crystal	symmetry	case	method	remark	result
Cd₄TeSe₃	P4̄3m, #215	N_{Se} defect, in the growth that favours it most	r2SCAN+rVV10 with HSE06 band edges	further charges may be stable	defect formation energy of the +3 charge state for EF at the valence band edge 3.71 eV; defect formation energy of the +2 charge state for EF at the valence band edge 3.89 eV; defect formation energy of the +1 charge state for EF at the valence band edge 3.78 eV; defect formation energy of the -1 charge state for EF at the valence band edge 3.65 eV
C₁₆H₁₀AgClN₂O₄(102̄) surface	Pc, #7	2 O termination above AgHCl, from the bulk band edges	HSE06	-	ionization energy 7.50 eV